Computed values

compound & symmetry & method & ΔHf [eV atom⁻¹] \\
\hline
Be2 Cd1 Mg1 Se4 & I4̄, No. 82 & r2SCAN+rVV10+SOC & -0.98 \\
B6 Nb1 Sc2 & P6/mmm, No. 191 & PBEsol & -0.96 \\